layered hexagonal Al0.75Sc0.25N (layers constrained to be planar) doped with 6.25% Mg on the cation sublattice and charge-compensated by 2.08% vacancies on the N sublattice, cell and ions relaxed to zero stress, single Al33Sc12Mg3N47 SQS cell | r²SCAN+rVV10 | volume per cation site 21.49 Å³ | c/a ratio 1.246
wurtzite Al0.75Sc0.25N with La on 8.33% of the cation sites, (0001) film at +1% biaxial strain, one quasi-random Al32Sc12La4N48 cell, uniform polarization reversal through the layered hexagonal structure | r²SCAN+rVV10 | volume per cation site (at the transition state) 22.19 Å³ | c/a ratio (at the transition state) 1.394 | computed band gap (at the transition state) 1.82 eV
Pb-doped polar orthorhombic ZrO2 (Pca2₁) with Pb on 9.38% of cation sites and charge-compensating vacancies on 4.69% of O sites, cell and ions relaxed to zero stress, single Zr29Pb3O61 SQS cell | r²SCAN+rVV10 | volume per cation site 34.57 Å³ | mean polar displacement of the anions from their fluorite sites 0.276 Å
polar orthorhombic (Pca21) ZrO2 with Cd on 3.12% of the cation sites and compensating vacancies on 1.56% of the O sites, stress-free, one quasi-random Zr31CdO63 cell, uniform polarization reversal with oxygen crossing the cation planes, through Pbcm | r²SCAN+rVV10 | volume per cation site (at the transition state) 33.23 Å³ | computed band gap (at the transition state) 3.20 eV
wurtzite AlN with Gd on 41.7% of the cation sites, stress-free, one quasi-random Al28Gd20N48 cell | r²SCAN+rVV10 | volume per cation site 26.78 Å³ | c/a ratio 1.549 | mean internal parameter u 0.3914
tetragonal (P42/nmc) Hf0.5Zr0.5O2 with Al on 6.25% of the cation sites and compensating vacancies on 1.56% of the O sites, clamped to the polar phase's (111) plane at +2% biaxial strain, in its own lowest orientation, one quasi-random Hf15Zr15Al2O63 cell | r²SCAN+rVV10 (remark: the tetragonal cell is distorted, and is tetragonal only on average) | volume per cation site 33.55 Å³ | mean in-plane stress (positive if tensile) 1.7 GPa
Pca2₁ HfO2 with 12.5% Ti on the cation sites, stress-free boundary conditions, one quasirandom Hf28Ti4O64 simulation cell, whole-cell polarization switching that swaps polar and spacer layers | r²SCAN+rVV10 | volume per cation site (at the transition state) 34.41 Å³ | computed band gap (at the transition state) 3.74 eV
Pca2₁ Hf0.5Zr0.5O2 with 6.25% Ti on the cation sites, biaxially strained (-2%) (001) film, single Hf15Zr15Ti2O64 SQS, coherent polarization reversal by exchange of the polar and nonpolar spacer layers | r²SCAN+rVV10 | volume per cation site (at the transition state) 32.33 Å³ | computed band gap (at the transition state) 3.47 eV
Ca/Si co-substituted wurtzite AlN with cation-site fractions of 8.33% Ca and 8.33% Si, uniform switching path through layered-hexagonal, (0001) film, ε_biax = -3%, one quasirandom Al40Ca4Si4N48 cell | r²SCAN+rVV10 | volume per cation site (at the transition state) 20.60 Å³ | c/a ratio (at the transition state) 1.682 | computed band gap (at the transition state) 2.76 eV
wurtzite GaN with Mg on 8.33% of the cation sites and O on 8.33% of the anion sites, cell and ions relaxed to zero stress, single Ga44Mg4N44O4 SQS cell | r²SCAN+rVV10 | volume per cation site 22.79 Å³ | c/a ratio 1.624 | mean internal parameter u 0.3778
wurtzite GaN with Sc on 33.3% of the cation sites, with the dopants filling whole columns along c, stress-free, Ga32Sc16N48 cell, uniform polarization reversal through the layered hexagonal structure | r²SCAN+rVV10 | volume per cation site (at the transition state) 23.41 Å³ | c/a ratio (at the transition state) 1.314 | computed band gap (at the transition state) 1.90 eV
rs-AlN with 4.17 cation% Dy, cell and ions relaxed to zero stress, single Al46Dy2N48 SQS cell | r²SCAN+rVV10 | volume per cation site 17.07 Å³